First-principles data

## HCOOH coadsorbed with EtCp on Ru(0001) (EtCp preadsorbed at 1.3 nm⁻²), 1.59 nm² of surface per periodic cell
rev-vdW-DF2 results
remark: this method missed its lab check on clean surfaces; the clean surface's cell may differ in width
change in E_ads with respect to the pristine surface (positive = less strongly bound): 0.09 eV

## H2O on Cp-precovered Mo(110) (2.3 Cp/nm²), 1.75 nm² of surface per periodic cell
r2SCAN+rVV10//rev-vdW-DF2 results
remark: the same calculation in rev-vdW-DF2 missed its lab check on clean surfaces; the clean surface's cell may differ in width
change in E_ads with respect to the pristine surface (positive = less strongly bound): 0.13 eV

## atomic hydrogen bound to Ir(111) in the presence of 3.1 preadsorbed acac ligands per nm², 1.61 nm² cell, acac: acetylacetonate
rev-vdW-DF2 results
remark: this method missed its lab check on clean surfaces; the layer rearranges into a lower form than its reference; the search may have missed a lower arrangement of the layer; the clean surface's cell may differ in width
change in E_ads with respect to the pristine surface (positive = less strongly bound): 0.16 eV

## Al(CH3)3 on Al/Ni-terminated NiAl(110) with preadsorbed acac (1.2 nm⁻²), 1.64 nm² cell, acac: acetylacetonate
RPBE//rev-vdW-DF2 results
remark: the same calculation in rev-vdW-DF2 missed its lab check on clean surfaces; the clean surface's cell may differ in width
change in E_ads with respect to the pristine surface (positive = less strongly bound): 0.15 eV

## atomic H adsorbed on Rh(111) precovered with 5.1 H per nm², 1.57 nm² cell
optB88-vdW//rev-vdW-DF2 results
remark: the same calculation in rev-vdW-DF2 missed its lab check on clean surfaces; the clean surface's cell may differ in width
change in E_ads with respect to the pristine surface (positive = less strongly bound): 0.02 eV